Simulation summary

formula; system; theory; remark; result
4-atom Ni nanocluster on a single-layer 1T-HfS2 nanosheet; most stable configuration found, no reaction with the surface; HSE06+D3(BJ)//r2SCAN+rVV10; the same calculation in r2SCAN+rVV10 missed its lab check; "binding energy per atom against isolated adatoms (positive if bound) -0.37 eV; binding energy per atom against free atoms (positive if bound) 2.98 eV; energy to split into adsorbed clusters of 2 and 2 atoms 0.29 eV"
Bi_3 cluster on an h-BN monolayer; most stable configuration found, no reaction with the surface; r2SCAN+rVV10; this method missed its lab check; "binding energy per atom against isolated adatoms (positive if bound) 1.45 eV; energy to detach one atom as an isolated adatom 2.13 eV; binding energy per atom against free atoms (positive if bound) 1.63 eV"
3-atom Cu cluster on θ-TaN(0001) with a full layer of NH in the sites of the next N; most stable configuration found, no reaction with the surface; DFT-PBEsol; "the same calculation in r2SCAN+rVV10 missed its lab check; an idealized termination"; "binding energy per atom against isolated adatoms (positive if bound) 0.35 eV; energy to detach one atom as an isolated adatom 1.14 eV; energy per atom relative to the bulk metal 1.70 eV; binding energy per atom against free atoms (positive if bound) 2.37 eV"
a 3-atom Ag cluster on Ir(111); lowest form found, unreacted with the surface; RPBE; the same calculation in r2SCAN+rVV10 missed its lab check; "binding energy per atom against isolated adatoms (positive if bound) 0.03 eV; energy to detach one atom as an isolated adatom 0.09 eV; energy per atom relative to the bulk metal -0.06 eV; binding energy per atom against free atoms (positive if bound) 2.07 eV"
a 4-atom Zn cluster on bare α-Al2O3(0001); lowest form found, unreacted with the surface; r2SCAN+rVV10; this method missed its lab check; "binding energy per atom against isolated adatoms (positive if bound) 0.48 eV; energy to detach one atom as an isolated adatom 0.80 eV; energy per atom relative to the bulk metal 0.83 eV; binding energy per atom against free atoms (positive if bound) 0.86 eV; energy to split into adsorbed clusters of 2 and 2 atoms 0.83 eV"
a 3-atom Mo cluster on bare TaC(100); lowest form found, unreacted with the surface; DFT-PBEsol; the same calculation in r2SCAN+rVV10 missed its lab check; "binding energy per atom against isolated adatoms (positive if bound) 1.38 eV; energy to detach one atom as an isolated adatom 1.85 eV; energy per atom relative to the bulk metal 1.75 eV; binding energy per atom against free atoms (positive if bound) 5.37 eV"
Al_6 on TiN(111):O, with O in all sites of the next N layer; most stable configuration found, no reaction with the surface; r2SCAN+rVV10; "this method missed its lab check; a larger cell may hold a lower, longer shape; an idealized termination"; "binding energy per atom against isolated adatoms (positive if bound) -0.26 eV; energy to detach one atom as an isolated adatom -0.44 eV; energy per atom relative to the bulk metal 0.27 eV; binding energy per atom against free atoms (positive if bound) 3.47 eV; energy to split into adsorbed clusters of 4 and 2 atoms -0.63 eV; energy to split into adsorbed clusters of 3 and 3 atoms -0.04 eV"
Ir2 cluster adsorbed on monolayer MoTe2; most stable configuration found, no reaction with the surface; DFT-PBEsol; "the same calculation in r2SCAN+rVV10 missed its lab check; rests on an intact structure that is metastable against reacting with the surface"; "binding energy per atom against isolated adatoms (positive if bound) 0.25 eV; energy to detach one atom as an isolated adatom 0.50 eV; energy per atom relative to the bulk metal 3.87 eV; binding energy per atom against free atoms (positive if bound) 4.51 eV"